F diffusion along the Σ3 (112)[1-10] symmetric tilt grain boundary in fcc Al by RPBE (remark: the same calculation in r2SCAN missed its lab check) → segregation energy relative to the most stable site in bulk Al (negative = favourable) -0.47 eV